First-principles data

Crystal, Space group, Case, Functional, Cell volume per atom [Å3/atom]
FrLaO2, P63/mmc, -, SCAN+rVV10, 21.4
tetragonal KGaSnS4, "I-4, tetragonal", +1.5% biaxial strain in the (001) plane, rev-vdW-DF2, 28.6
In2SeS, Cm, +2% uniaxial strain along [010], MACE-MPA-0+D3(BJ) (machine-learned potential), 25.1
tetragonal Cd4SnS5, "I4/mmm, tetragonal", -, PBEsol, 20.4
NaSe, P-1, -, BEEF-vdW, 29.3
orthorhombic W5Cu, "Cmmm, orthorhombic", -, PET-OMat-S (machine-learned potential), 15.7
Cs2KRhCl6, Fm-3m, -, r2SCAN, 30.1
orthorhombic BeZnTe2, "Pmn21, orthorhombic", -1.2% uniaxial strain along [001], r2SCAN, 25.4